At the GGA-PBE level, a (11-20) slab of GeSiCSn (P3m1) (3.7 Å film) shows an electron affinity χ of 3.99 eV.
According to GGA-PBEsol, a sheet of Janus PtSSe (P3m1) (2 layers) (remark: doubtful) has an electron affinity χ of 5.35 eV.
According to PBE+D3, a two-dimensional structure of PbSnO2 (P4/nmm) (4 layers) has an electron affinity χ of 2.66 eV.
At the LAK level, a two-dimensional structure of ordered MoSe1.75S0.25 (R3m) (2 layers) (remark: doubtful) shows an electron affinity χ of 3.87 eV.
According to r²SCAN, a (110) slab of niobium mononitride (I41md) (17.5 Å film) has an electron affinity χ of 2.47 eV.
According to HSE06@PBE, a (10-10) slab of mercuric telluride (P3221) (15.1 Å film) has an electron affinity χ of 4.14 eV. As measured, HgTe (F-43m) has an electron affinity of 5.5 eV.
According to GGA-PBE, the (110) surface of zinc-blende InSb (F-43m) (11.4 Å film) has an electron affinity χ of 3.86 eV. In the lab, the (110) surface of InSb (F-43m) shows an electron affinity of 4.59 eV (single crystal, (110) face, photoelectric threshold minus gap).
According to PBE+D3, a (010) slab of Hg2ZnSTe2 (Imm2) (6.6 Å film) has an electron affinity χ of 4.03 eV.
At the GGA-PBEsol level, a (11-20) slab of Pb2SnS2Te (P3m1) (6.5 Å film) shows an electron affinity χ of 3.81 eV.
According to r²SCAN, a (110) slab of zinc-blende boron arsenide (11.8 Å film) has an electron affinity χ of 4.89 eV.
According to GGA-PBEsol, a (111) slab of vacancy-ordered double perovskite cesium hexaiodostannate(IV) (6.7 Å film) has an electron affinity χ of 5.13 eV.
At the GGA-PBE level, a two-dimensional structure of Tl4H3F (remark: doubtful) shows an electron affinity χ of 3.37 eV.
According to LDA, the (001) surface of orthorhombic Ag2SO4 (Fddd) (15.3 Å film) has an electron affinity χ of 5.16 eV.
According to HSE06, the (001) surface of Ge (P43212) (9.0 Å film, hydrogen-capped) has an electron affinity χ of 3.55 eV.
At the r2SCAN+rVV10 level, a (110) slab of periclase (magnesia) (4.5 Å film) shows an electron affinity χ of 2.85 eV. In the lab, MgO (Fm-3m) shows an electron affinity of 1 eV.
According to PBE+D3(BJ), a sheet of BiSbSeTe2 (C2/m) (2 layers) has an electron affinity χ of 4.42 eV.
According to rev-vdW-DF2, a two-dimensional structure of GeSb2STe3 (R3m) (1 layer) (remark: doubtful) has an electron affinity χ of 5.11 eV.
According to HSE06, the (110) surface of Na2ClF (P4/mmm) (13.3 Å film) has an electron affinity χ of 1.38 eV.
According to PBE+D3, a two-dimensional structure of ordered SnS0.25Se1.75 (Pm) (1 layer) (remark: doubtful) has an electron affinity χ of 5.31 eV.
According to PBE+D3(BJ), a two-dimensional structure of Sn2ZnO3 (P21/m) (2 layers) has an electron affinity χ of 3.14 eV.
According to GGA-PBE, a (0001)-oriented film of magnesium metatitanate (about 9 Å thick, with Ge for the outermost Mg) has an electron affinity χ of 3.61 eV.
At the HSE06 level, a (100) slab of InGa2PSb2 (I-4m2) (8.5 Å film) shows an electron affinity χ of 3.97 eV.
At the optB88-vdW level, a two-dimensional structure of ordered SnS1.5Se0.5 (Pmc21) (2 layers) (remark: doubtful) shows an electron affinity χ of 5.84 eV.
According to GGA-PBEsol, a (010) slab of Sr3P4 (Fdd2) (12.9 Å film) has an electron affinity χ of 2.40 eV.
At the HSE06 level, a (11-20) slab of SnGe2Se3 (P3m1) (4.0 Å film) shows an electron affinity χ of 3.62 eV.
At the PBE+D3(BJ) level, a two-dimensional structure of ordered Hf0.5Zr0.5S2 (C2/m) (1 layer) shows an electron affinity χ of 5.26 eV.
According to GGA-PBEsol, a (001) slab of SnGe2 (C2/m) (5.4 Å film, hydrogen-capped) has an electron affinity χ of 3.77 eV.
According to HSE03, a (10-10) slab of 4H-silicon carbide (5.3 Å film, hydrogen-capped) has an electron affinity χ of 1.65 eV.
At the LDA level, a (100) slab of Zn3S2Se (Imm2) (5.7 Å film) shows an electron affinity χ of 3.98 eV.
According to GGA-PBEsol, a (001) slab of monoclinic GaAlO3 (C2/m) (11.1 Å film) has an electron affinity χ of 4.82 eV.
At the HSE06 level, a (10-10) slab of wurtzite aluminium phosphide (6.7 Å film) shows an electron affinity χ of 3.66 eV.
At the PBE0@PBE level, a (100) slab of β-NaFeO2-type magnesium silicon nitride (13.2 Å film) shows an electron affinity χ of 1.82 eV.